Relaxed structures from a DFT study of O at the Σ5 (001) twist grain boundary in fcc Rh

They can include metastable forms and reference structures, such as a clean host or a free molecule. Learned potentials proposed many of the starting structures, and made any amorphous part.

A periodic cell (ORh150), relaxed in r2SCAN with the first 20 atoms held:
151
Lattice="6.0093 6.0093 0 -6.0093 6.0093 0 -1.7949 2.9904 29.013" pbc="T T T"
Rh 1.199 3.612 0.053
Rh 1.199 9.621 0.053
Rh -1.803 6.61 1.849
Rh 4.206 6.611 1.849
Rh 0.623 1.818 2.097
Rh -0.586 4.186 2.097
Rh -4.228 5.393 2.096
Rh 1.781 5.392 2.096
Rh 0.623 7.827 2.097
Rh -3.02 9.035 2.098
Rh 2.989 9.035 2.098
Rh -0.586 10.195 2.097
Rh -1.814 4.178 28.816
Rh -4.18 5.386 28.814
Rh -3.021 7.82 28.818
Rh 2.988 7.82 28.818
Rh -5.389 9.029 28.817
Rh 0.62 9.029 28.817
Rh -1.814 10.187 28.816
Rh -4.18 11.394 28.814
Rh -1.209 2.404 3.908
Rh 1.2 3.618 3.946
Rh -2.403 4.835 3.908
Rh 3.606 4.835 3.909
Rh -0.016 6.024 3.91
Rh -3.598 7.218 3.91
Rh 2.412 7.218 3.908
Rh -1.209 8.413 3.909
Rh 1.2 9.627 3.948
Rh -0.016 12.034 3.909
Rh 0.591 1.821 5.815
Rh -0.615 4.233 5.816
Rh -4.21 5.441 5.818
Rh 1.8 5.439 5.819
Rh -1.807 6.634 5.818
Rh 4.2 6.636 5.816
Rh 0.596 7.827 5.818
Rh -3.004 9.037 5.815
Rh 3.005 9.036 5.816
Rh -0.615 10.243 5.815
Rh -1.208 2.442 7.71
Rh 1.187 3.642 7.716
Rh -2.418 4.838 7.711
Rh -0.003 6.04 7.708
Rh -3.612 7.255 7.709
Rh 2.404 7.251 7.72
Rh -1.205 8.446 7.707
Rh 1.193 9.653 7.711
Rh -2.422 10.849 7.714
Rh -0.017 12.057 7.705
Rh -0.609 4.259 9.618
Rh -4.236 5.459 9.588
Rh 1.79 5.46 9.616
Rh 4.199 6.647 9.611
Rh -1.816 6.655 9.591
Rh -5.42 7.862 9.613
Rh 0.599 7.864 9.603
Rh -3.022 9.067 9.607
Rh 2.988 9.062 9.619
Rh -0.608 10.264 9.599
Rh -1.207 2.455 11.497
Rh 1.195 3.683 11.533
Rh -2.462 4.886 11.475
Rh -0.007 6.101 11.491
Rh 2.391 7.25 11.524
Rh -3.62 7.261 11.477
Rh -1.214 8.484 11.474
Rh 1.191 9.677 11.524
Rh -2.421 10.873 11.522
Rh 0.004 12.055 11.515
Rh -0.752 4.44 13.263
Rh -1.839 6.741 13.335
Rh -5.318 7.739 13.342
Rh 3.011 9.028 13.335
Rh -2.997 9.076 13.346
Rh 4.217 6.668 13.351
Rh 0.568 7.896 13.37
Rh -0.636 10.257 13.361
Rh -4.188 5.388 13.618
Rh 1.816 5.501 13.572
O -0.031 3.18 14.514
Rh -1.174 8.359 15.41
Rh -1.329 2.193 15.575
Rh -2.364 5.905 15.637
Rh 0.122 4.814 15.685
Rh -4.732 7.067 15.685
Rh 1.251 7.148 15.653
Rh -3.551 9.529 15.709
Rh 2.385 9.565 15.672
Rh 0.035 10.754 15.683
Rh -2.408 11.877 15.651
Rh -1.781 4.125 17.499
Rh -4.178 5.329 17.536
Rh -0.57 6.546 17.482
Rh -2.952 7.733 17.498
Rh 3.021 7.733 17.519
Rh -5.384 8.923 17.52
Rh 0.607 8.934 17.506
Rh -1.771 10.126 17.51
Rh -0.586 12.539 17.521
Rh 1.836 5.343 17.555
Rh -1.179 2.338 19.41
Rh 0.008 4.74 19.405
Rh -2.37 5.952 19.404
Rh -4.785 7.147 19.414
Rh 1.201 7.149 19.427
Rh -1.179 8.352 19.422
Rh -3.581 9.54 19.409
Rh 2.425 9.54 19.407
Rh 0.012 10.751 19.413
Rh -2.38 11.96 19.421
Rh -1.792 4.15 21.305
Rh -4.186 5.357 21.304
Rh 1.817 5.354 21.307
Rh -0.585 6.554 21.316
Rh -2.989 7.754 21.305
Rh 3.022 7.752 21.306
Rh -5.393 8.967 21.304
Rh 0.62 8.966 21.307
Rh -1.791 10.166 21.308
Rh -0.575 12.569 21.313
Rh 0.017 4.764 23.204
Rh -2.389 5.961 23.203
Rh -4.793 7.177 23.204
Rh 1.215 7.174 23.204
Rh -7.205 8.37 23.2
Rh -1.195 8.372 23.199
Rh -3.593 9.573 23.201
Rh 2.418 9.572 23.201
Rh 0.023 10.777 23.204
Rh -2.387 11.969 23.202
Rh -1.784 4.176 25.098
Rh -4.198 5.386 25.097
Rh -0.592 6.58 25.094
Rh -2.992 7.775 25.096
Rh 3.017 7.774 25.096
Rh -5.407 8.981 25.097
Rh 0.604 8.981 25.096
Rh -1.783 10.186 25.096
Rh -4.198 11.395 25.095
Rh -0.591 12.589 25.093
Rh 0.004 4.802 27.004
Rh -2.384 5.996 27.005
Rh -4.814 7.188 27.004
Rh 1.196 7.188 27.004
Rh -7.199 8.379 27.007
Rh -1.19 8.38 27.006
Rh -3.598 9.596 26.966
Rh 2.411 9.597 26.967
Rh 0.003 10.811 27.005
Rh -2.384 12.005 27.003

A periodic cell (ORh150), relaxed in r2SCAN with the first 20 atoms held:
151
Lattice="6.0093 6.0093 0 -6.0093 6.0093 0 -1.7949 2.9904 29.013" pbc="T T T"
Rh 1.199 3.612 0.053
Rh 1.199 9.621 0.053
Rh -1.803 6.61 1.849
Rh 4.206 6.611 1.849
Rh 0.623 1.818 2.097
Rh -0.586 4.186 2.097
Rh -4.228 5.393 2.096
Rh 1.781 5.392 2.096
Rh 0.623 7.827 2.097
Rh -3.02 9.035 2.098
Rh 2.989 9.035 2.098
Rh -0.586 10.195 2.097
Rh -1.814 4.178 28.816
Rh -4.18 5.386 28.814
Rh -3.021 7.82 28.818
Rh 2.988 7.82 28.818
Rh -5.389 9.029 28.817
Rh 0.62 9.029 28.817
Rh -1.814 10.187 28.816
Rh -4.18 11.394 28.814
Rh -1.201 2.403 3.907
Rh 1.206 3.619 3.947
Rh -2.395 4.834 3.91
Rh 3.613 4.835 3.908
Rh -0.009 6.026 3.909
Rh -3.59 7.218 3.909
Rh 2.419 7.218 3.91
Rh -1.202 8.413 3.908
Rh 1.207 9.627 3.948
Rh -0.009 12.034 3.909
Rh 0.608 1.82 5.818
Rh -0.6 4.235 5.816
Rh -4.197 5.439 5.82
Rh 1.812 5.442 5.82
Rh -1.795 6.636 5.817
Rh 4.216 6.633 5.817
Rh 0.609 7.831 5.818
Rh -2.991 9.039 5.814
Rh 3.023 9.036 5.815
Rh -0.602 10.243 5.816
Rh -1.18 2.44 7.712
Rh 1.206 3.646 7.716
Rh -2.396 4.839 7.71
Rh 0.011 6.047 7.712
Rh -3.595 7.257 7.707
Rh 2.425 7.252 7.71
Rh -1.187 8.451 7.709
Rh 1.208 9.649 7.713
Rh -2.399 10.847 7.713
Rh 0.01 12.053 7.713
Rh -0.587 4.266 9.612
Rh -4.19 5.454 9.6
Rh 1.819 5.459 9.611
Rh -1.81 6.656 9.591
Rh 4.224 6.659 9.603
Rh -5.379 7.854 9.617
Rh 0.619 7.855 9.6
Rh -3 9.066 9.616
Rh 3.014 9.064 9.608
Rh -0.582 10.274 9.611
Rh -1.178 2.466 11.483
Rh 1.219 3.67 11.521
Rh -2.4 4.873 11.514
Rh 0.012 6.075 11.501
Rh -3.579 7.26 11.537
Rh 2.415 7.276 11.497
Rh -1.175 8.463 11.464
Rh 1.231 9.689 11.51
Rh -2.383 10.893 11.498
Rh 0.048 12.085 11.519
Rh -0.622 4.24 13.347
Rh 4.276 6.736 13.334
Rh -2.884 8.994 13.334
Rh 3.036 9.061 13.336
Rh -0.55 10.289 13.307
Rh 1.672 5.604 13.441
Rh -1.76 6.658 13.365
Rh -5.375 7.9 13.384
Rh 0.592 7.94 13.369
Rh -4.183 5.445 13.61
O -3.046 10.625 14.507
Rh -1.185 2.403 15.405
Rh -1.193 8.299 15.449
Rh -2.438 5.904 15.649
Rh 0.003 4.771 15.685
Rh -4.845 7.059 15.682
Rh 1.212 7.133 15.667
Rh 2.365 9.554 15.658
Rh 0.005 10.734 15.673
Rh -2.314 12.072 15.676
Rh -3.759 9.359 15.755
Rh -1.817 4.123 17.496
Rh -4.219 5.316 17.544
Rh 1.796 5.335 17.522
Rh -0.615 6.55 17.494
Rh -3.013 7.702 17.528
Rh 3.007 7.757 17.503
Rh -5.47 8.916 17.545
Rh 0.58 8.937 17.497
Rh -1.812 10.117 17.486
Rh -0.616 12.548 17.539
Rh -1.23 2.333 19.433
Rh -0.019 4.74 19.402
Rh -2.407 5.937 19.418
Rh -4.821 7.145 19.426
Rh 1.193 7.153 19.405
Rh -1.214 8.342 19.405
Rh -3.613 9.542 19.401
Rh 2.396 9.546 19.421
Rh -0.021 10.743 19.413
Rh -2.416 11.948 19.407
Rh -1.812 4.149 21.309
Rh -4.217 5.356 21.311
Rh 1.791 5.35 21.307
Rh -0.602 6.556 21.303
Rh 2.987 7.746 21.312
Rh -3.009 7.754 21.309
Rh -5.417 8.962 21.306
Rh 0.588 8.961 21.303
Rh -1.818 10.159 21.305
Rh -0.609 12.562 21.314
Rh -0.002 4.763 23.203
Rh -2.407 5.96 23.203
Rh -4.813 7.172 23.202
Rh 1.194 7.171 23.204
Rh -7.224 8.367 23.201
Rh -1.214 8.369 23.201
Rh -3.613 9.57 23.201
Rh 2.396 9.569 23.201
Rh -0.001 10.771 23.204
Rh -2.411 11.966 23.205
Rh -1.797 4.175 25.095
Rh -4.212 5.383 25.095
Rh -0.605 6.577 25.095
Rh -3.007 7.773 25.096
Rh 3.004 7.772 25.096
Rh -5.419 8.978 25.097
Rh 0.59 8.978 25.097
Rh -1.797 10.184 25.098
Rh -4.213 11.393 25.097
Rh -0.605 12.587 25.094
Rh -0.003 4.801 27.005
Rh -2.391 5.994 27.004
Rh -4.821 7.187 27.005
Rh 1.188 7.187 27.005
Rh -7.207 8.379 27.006
Rh -1.197 8.379 27.007
Rh -3.604 9.595 26.967
Rh 2.405 9.595 26.967
Rh -0.002 10.81 27.004
Rh -2.39 12.003 27.004

A periodic cell (ORh150), relaxed in r2SCAN with the first 20 atoms held:
151
Lattice="6.0093 6.0093 0 -6.0093 6.0093 0 -1.7949 2.9904 29.013" pbc="T T T"
Rh 1.199 3.612 0.053
Rh 1.199 9.621 0.053
Rh -1.803 6.61 1.849
Rh 4.206 6.611 1.849
Rh 0.623 1.818 2.097
Rh -0.586 4.186 2.097
Rh -4.228 5.393 2.096
Rh 1.781 5.392 2.096
Rh 0.623 7.827 2.097
Rh -3.02 9.035 2.098
Rh 2.989 9.035 2.098
Rh -0.586 10.195 2.097
Rh -1.814 4.178 28.816
Rh -4.18 5.386 28.814
Rh -3.021 7.82 28.818
Rh 2.988 7.82 28.818
Rh -5.389 9.029 28.817
Rh 0.62 9.029 28.817
Rh -1.814 10.187 28.816
Rh -4.18 11.394 28.814
Rh -1.195 2.388 3.907
Rh 1.213 3.604 3.947
Rh -2.389 4.82 3.909
Rh 3.62 4.82 3.91
Rh -0.001 6.01 3.91
Rh -3.582 7.204 3.908
Rh 2.428 7.203 3.908
Rh -1.196 8.397 3.906
Rh 1.214 9.612 3.948
Rh -0.001 12.018 3.911
Rh 0.622 1.791 5.815
Rh -0.585 4.205 5.815
Rh -4.182 5.411 5.82
Rh 1.829 5.412 5.82
Rh -1.78 6.605 5.819
Rh 4.232 6.603 5.818
Rh 0.623 7.799 5.816
Rh -2.976 9.005 5.814
Rh 3.036 9.007 5.815
Rh -0.588 10.209 5.816
Rh -1.161 2.398 7.709
Rh 1.228 3.599 7.715
Rh -2.374 4.802 7.706
Rh 0.036 6.003 7.713
Rh -3.568 7.211 7.713
Rh 2.444 7.21 7.712
Rh -1.163 8.401 7.713
Rh 1.23 9.605 7.713
Rh -2.38 10.801 7.709
Rh 0.029 12.011 7.71
Rh -0.555 4.207 9.614
Rh -4.167 5.398 9.6
Rh 1.848 5.399 9.611
Rh -1.766 6.587 9.611
Rh 4.246 6.598 9.595
Rh -5.355 7.798 9.611
Rh 0.656 7.802 9.612
Rh -2.962 9.002 9.608
Rh 3.046 9.026 9.595
Rh -0.556 10.213 9.607
Rh -1.159 2.382 11.464
Rh 1.271 3.593 11.5
Rh -2.356 4.787 11.535
Rh 0.059 6.001 11.517
Rh -3.547 7.169 11.519
Rh 2.461 7.204 11.5
Rh -1.145 8.395 11.482
Rh 1.262 9.62 11.516
Rh -2.342 10.813 11.497
Rh 0.068 11.998 11.509
Rh -0.625 4.104 13.335
Rh -5.346 7.766 13.312
Rh 0.629 7.844 13.35
Rh -2.881 8.949 13.331
Rh -0.559 10.195 13.337
Rh 1.983 5.544 13.443
Rh -1.725 6.583 13.377
Rh 4.321 6.625 13.363
Rh 3.05 8.976 13.361
Rh -4.172 5.389 13.613
O 1.022 4.223 14.503
Rh -1.299 2.383 15.44
Rh -1.187 8.385 15.397
Rh -2.533 6.036 15.685
Rh -4.871 7.194 15.671
Rh 1.185 7.196 15.679
Rh -3.536 9.517 15.681
Rh 2.317 9.64 15.652
Rh -0.042 10.843 15.662
Rh -2.463 11.997 15.668
Rh -0.23 4.946 15.763
Rh -1.895 4.203 17.528
Rh -4.279 5.409 17.543
Rh 1.749 5.405 17.523
Rh -0.68 6.664 17.542
Rh -3.057 7.819 17.541
Rh 2.962 7.816 17.494
Rh -5.487 9.011 17.49
Rh 0.536 9.015 17.496
Rh -1.842 10.201 17.504
Rh -0.658 12.632 17.496
Rh -1.255 2.408 19.406
Rh -0.058 4.807 19.403
Rh -2.451 6.014 19.424
Rh -4.862 7.219 19.415
Rh 1.151 7.22 19.404
Rh -1.252 8.434 19.434
Rh -3.658 9.619 19.409
Rh 2.349 9.609 19.418
Rh -0.053 10.816 19.421
Rh -2.443 12.019 19.404
Rh -1.843 4.203 21.309
Rh -4.243 5.412 21.311
Rh 1.761 5.414 21.308
Rh -0.635 6.611 21.311
Rh -3.046 7.812 21.31
Rh 2.967 7.805 21.299
Rh -5.449 9.021 21.304
Rh 0.559 9.016 21.31
Rh -1.851 10.225 21.312
Rh -0.636 12.624 21.307
Rh -0.023 4.808 23.203
Rh -2.432 6.002 23.203
Rh -4.838 7.218 23.204
Rh 1.173 7.218 23.204
Rh -7.245 8.412 23.201
Rh -1.238 8.413 23.201
Rh -3.637 9.617 23.202
Rh 2.376 9.612 23.2
Rh -0.023 10.817 23.205
Rh -2.433 12.014 23.204
Rh -1.812 4.205 25.096
Rh -4.227 5.414 25.096
Rh -0.621 6.608 25.094
Rh -3.022 7.802 25.095
Rh 2.988 7.803 25.097
Rh -5.435 9.01 25.098
Rh 0.575 9.009 25.096
Rh -1.813 10.215 25.097
Rh -4.228 11.424 25.098
Rh -0.622 12.618 25.094
Rh -0.011 4.817 27.005
Rh -2.398 6.009 27.003
Rh -4.828 7.202 27.005
Rh 1.181 7.203 27.006
Rh -7.214 8.394 27.006
Rh -1.205 8.395 27.005
Rh -3.612 9.609 26.967
Rh 2.397 9.61 26.967
Rh -0.011 10.826 27.005
Rh -2.398 12.018 27.003

A periodic cell (ORh150), relaxed in r2SCAN with the first 20 atoms held:
151
Lattice="6.0093 6.0093 0 -6.0093 6.0093 0 -1.7949 2.9904 29.013" pbc="T T T"
Rh 1.199 3.612 0.053
Rh 1.199 9.621 0.053
Rh -1.803 6.61 1.849
Rh 4.206 6.611 1.849
Rh 0.623 1.818 2.097
Rh -0.586 4.186 2.097
Rh -4.228 5.393 2.096
Rh 1.781 5.392 2.096
Rh 0.623 7.827 2.097
Rh -3.02 9.035 2.098
Rh 2.989 9.035 2.098
Rh -0.586 10.195 2.097
Rh -1.814 4.178 28.816
Rh -4.18 5.386 28.814
Rh -3.021 7.82 28.818
Rh 2.988 7.82 28.818
Rh -5.389 9.029 28.817
Rh 0.62 9.029 28.817
Rh -1.814 10.187 28.816
Rh -4.18 11.394 28.814
Rh -1.21 2.379 3.905
Rh 1.2 3.595 3.948
Rh -2.403 4.809 3.91
Rh 3.606 4.808 3.91
Rh -0.016 6.001 3.909
Rh -3.598 7.195 3.91
Rh 2.413 7.195 3.909
Rh -1.209 8.387 3.907
Rh 1.201 9.604 3.947
Rh -0.017 12.011 3.91
Rh 0.59 1.773 5.816
Rh -0.616 4.186 5.815
Rh -4.21 5.394 5.821
Rh 1.8 5.391 5.821
Rh -1.807 6.586 5.816
Rh 4.2 6.585 5.817
Rh 0.596 7.779 5.814
Rh -3.005 8.986 5.817
Rh 3.006 8.987 5.817
Rh -0.614 10.192 5.815
Rh -1.208 2.368 7.712
Rh 1.184 3.574 7.712
Rh -2.417 4.769 7.712
Rh -0.009 5.975 7.714
Rh -3.609 7.185 7.711
Rh 2.402 7.178 7.714
Rh -1.202 8.377 7.709
Rh 1.195 9.577 7.709
Rh -2.419 10.775 7.711
Rh -0.012 11.983 7.711
Rh -0.617 4.162 9.608
Rh -4.221 5.367 9.6
Rh 1.79 5.362 9.611
Rh -1.82 6.555 9.605
Rh 4.195 6.554 9.607
Rh -5.414 7.765 9.608
Rh 0.6 7.763 9.615
Rh -3.019 8.973 9.6
Rh 2.978 8.976 9.617
Rh -0.592 10.172 9.596
Rh -1.225 2.343 11.482
Rh 1.196 3.543 11.499
Rh -2.446 4.747 11.519
Rh -0.015 5.938 11.498
Rh -3.63 7.138 11.508
Rh 2.39 7.148 11.518
Rh -1.227 8.365 11.464
Rh 1.179 9.568 11.54
Rh -2.41 10.757 11.5
Rh 0.003 11.959 11.515
Rh -0.669 4.082 13.332
Rh -1.852 6.543 13.31
Rh 4.231 6.58 13.347
Rh -5.435 7.77 13.337
Rh 0.49 7.834 13.334
Rh 1.941 5.218 13.445
Rh -2.991 8.892 13.364
Rh 2.977 8.931 13.379
Rh -0.64 10.171 13.365
Rh -4.225 5.372 13.614
O 0.632 6.192 14.504
Rh -1.212 2.387 15.403
Rh -1.206 8.508 15.445
Rh -0.08 4.737 15.677
Rh -2.402 6.071 15.673
Rh -4.764 7.252 15.656
Rh -3.611 9.674 15.668
Rh 2.447 9.746 15.684
Rh 0.042 10.902 15.653
Rh -2.399 12.036 15.683
Rh 1.359 7.447 15.756
Rh -1.781 4.259 17.54
Rh -4.187 5.481 17.545
Rh 1.816 5.462 17.521
Rh -0.586 6.689 17.488
Rh -2.976 7.869 17.497
Rh 3.074 7.891 17.543
Rh -5.402 9.051 17.503
Rh 0.617 9.105 17.53
Rh -1.782 10.256 17.494
Rh -0.581 12.685 17.496
Rh -1.163 2.455 19.433
Rh 0.019 4.861 19.408
Rh -2.376 6.065 19.413
Rh -4.792 7.261 19.422
Rh 1.218 7.265 19.403
Rh -1.18 8.465 19.405
Rh -3.589 9.654 19.403
Rh 2.425 9.661 19.425
Rh 0.009 10.872 19.418
Rh -2.378 12.068 19.401
Rh -1.786 4.247 21.309
Rh -4.188 5.445 21.311
Rh 1.823 5.45 21.308
Rh -0.577 6.65 21.309
Rh -2.984 7.847 21.303
Rh 3.021 7.845 21.306
Rh -5.384 9.062 21.312
Rh 0.612 9.053 21.309
Rh -1.793 10.253 21.298
Rh -0.583 12.66 21.314
Rh 0.022 4.837 23.205
Rh -2.388 6.032 23.204
Rh -4.793 7.246 23.204
Rh 1.216 7.245 23.203
Rh -7.203 8.441 23.201
Rh -1.194 8.439 23.201
Rh -3.59 9.644 23.202
Rh 2.417 9.643 23.2
Rh 0.018 10.842 23.202
Rh -2.388 12.041 23.203
Rh -1.783 4.225 25.096
Rh -4.197 5.433 25.096
Rh -0.59 6.627 25.095
Rh -2.991 7.822 25.094
Rh 3.018 7.822 25.095
Rh -5.406 9.029 25.097
Rh 0.604 9.028 25.097
Rh -1.782 10.234 25.098
Rh -4.196 11.443 25.098
Rh -0.591 12.636 25.093
Rh 0.004 4.827 27.007
Rh -2.383 6.018 27.004
Rh -4.813 7.212 27.004
Rh 1.197 7.212 27.004
Rh -7.2 8.404 27.005
Rh -1.191 8.404 27.005
Rh -3.598 9.619 26.967
Rh 2.411 9.619 26.967
Rh 0.004 10.836 27.006
Rh -2.382 12.027 27.005

A periodic cell (ORh150), relaxed in r2SCAN with the first 20 atoms held:
151
Lattice="6.0093 6.0093 0 -6.0093 6.0093 0 -1.7949 2.9904 29.013" pbc="T T T"
Rh 1.199 3.612 0.053
Rh 1.199 9.621 0.053
Rh -1.803 6.61 1.849
Rh 4.206 6.611 1.849
Rh 0.623 1.818 2.097
Rh -0.586 4.186 2.097
Rh -4.228 5.393 2.096
Rh 1.781 5.392 2.096
Rh 0.623 7.827 2.097
Rh -3.02 9.035 2.098
Rh 2.989 9.035 2.098
Rh -0.586 10.195 2.097
Rh -1.814 4.178 28.816
Rh -4.18 5.386 28.814
Rh -3.021 7.82 28.818
Rh 2.988 7.82 28.818
Rh -5.389 9.029 28.817
Rh 0.62 9.029 28.817
Rh -1.814 10.187 28.816
Rh -4.18 11.394 28.814
Rh -1.203 2.378 3.907
Rh 1.206 3.595 3.948
Rh -2.397 4.81 3.91
Rh 3.611 4.809 3.91
Rh -0.01 6 3.909
Rh -3.591 7.195 3.908
Rh 2.418 7.195 3.91
Rh -1.203 8.387 3.905
Rh 1.206 9.605 3.946
Rh -0.01 12.009 3.91
Rh 0.606 1.772 5.815
Rh -0.604 4.184 5.817
Rh -4.2 5.394 5.82
Rh 1.811 5.392 5.819
Rh -1.796 6.586 5.817
Rh 4.213 6.586 5.816
Rh 0.607 7.782 5.815
Rh -2.989 8.986 5.814
Rh 3.016 8.99 5.816
Rh -0.602 10.192 5.815
Rh -1.186 2.373 7.706
Rh 1.209 3.571 7.711
Rh -2.408 4.773 7.708
Rh 0.007 5.975 7.712
Rh -3.591 7.183 7.713
Rh 2.413 7.181 7.709
Rh -1.185 8.377 7.71
Rh 1.202 9.583 7.722
Rh -2.394 10.774 7.704
Rh 0.011 11.983 7.715
Rh -0.59 4.165 9.596
Rh -4.196 5.362 9.617
Rh 1.831 5.363 9.588
Rh -1.797 6.56 9.613
Rh 4.212 6.565 9.594
Rh -5.392 7.761 9.607
Rh 0.617 7.768 9.619
Rh -2.993 8.967 9.613
Rh 3.006 8.966 9.603
Rh -0.595 10.182 9.617
Rh -1.194 2.335 11.474
Rh 1.215 3.558 11.479
Rh -2.396 4.722 11.489
Rh 0.059 5.936 11.475
Rh -3.6 7.136 11.53
Rh 2.413 7.15 11.521
Rh -1.2 8.363 11.497
Rh 1.214 9.578 11.527
Rh -2.407 10.786 11.515
Rh 0.019 11.968 11.523
Rh -0.567 4.081 13.334
Rh -1.655 6.381 13.261
Rh -5.417 7.756 13.346
Rh 0.594 7.802 13.338
Rh -3.093 9.089 13.34
Rh 4.238 6.574 13.36
Rh 3.038 8.934 13.366
Rh -0.615 10.162 13.352
Rh -4.221 5.318 13.576
Rh 1.783 5.429 13.619
O -2.381 7.634 14.517
Rh -1.221 2.441 15.406
Rh -0.029 4.893 15.641
Rh -1.065 8.603 15.573
Rh -2.511 5.988 15.684
Rh 1.231 7.244 15.669
Rh -4.854 7.278 15.705
Rh -3.672 9.744 15.688
Rh 2.365 9.662 15.655
Rh 0.015 10.938 15.656
Rh -2.427 12.063 15.683
Rh -1.824 4.255 17.482
Rh 1.784 5.471 17.536
Rh -0.611 6.674 17.5
Rh -3.019 7.886 17.521
Rh 3.009 7.876 17.505
Rh -5.45 9.075 17.5
Rh 0.596 9.075 17.519
Rh -1.808 10.279 17.522
Rh -0.622 12.692 17.509
Rh -4.229 5.457 17.555
Rh -1.212 2.448 19.422
Rh -0.025 4.849 19.404
Rh -2.402 6.061 19.405
Rh -4.822 7.268 19.411
Rh 1.192 7.269 19.409
Rh -1.211 8.462 19.411
Rh -3.618 9.661 19.413
Rh 2.416 9.66 19.425
Rh -0.014 10.861 19.421
Rh -2.407 12.069 19.413
Rh -1.808 4.247 21.311
Rh -4.21 5.448 21.308
Rh 1.792 5.445 21.305
Rh -0.601 6.651 21.309
Rh -3.01 7.842 21.304
Rh 2.995 7.843 21.307
Rh -5.415 9.055 21.305
Rh 0.593 9.057 21.306
Rh -1.818 10.251 21.308
Rh -0.603 12.653 21.312
Rh 0.001 4.834 23.202
Rh -2.405 6.032 23.205
Rh -4.811 7.244 23.204
Rh 1.197 7.244 23.204
Rh -7.221 8.438 23.2
Rh -1.211 8.44 23.2
Rh -3.611 9.639 23.202
Rh 2.4 9.642 23.201
Rh 0 10.845 23.202
Rh -2.411 12.037 23.204
Rh -1.795 4.224 25.097
Rh -4.21 5.432 25.096
Rh -0.603 6.627 25.095
Rh -3.004 7.821 25.095
Rh 3.004 7.82 25.094
Rh -5.418 9.027 25.097
Rh 0.591 9.028 25.097
Rh -1.795 10.233 25.096
Rh -4.21 11.441 25.098
Rh -0.604 12.635 25.093
Rh -0.002 4.826 27.006
Rh -2.389 6.018 27.003
Rh -4.82 7.211 27.004
Rh 1.189 7.211 27.005
Rh -7.206 8.404 27.005
Rh -1.197 8.405 27.005
Rh -3.604 9.618 26.966
Rh 2.405 9.618 26.966
Rh -0.002 10.836 27.005
Rh -2.388 12.028 27.005
